Calculated properties

Compound, Space group, Theory, Remark, Enthalpy of mixing ΔH_mix from the Imma end members MgPtZn and InPtZn [meV per atom]
Zn₄Pt₄In₃Mg, Pmm2, GGA-PBE, doubtful: it includes the strain energy of another functional's geometry, -18.21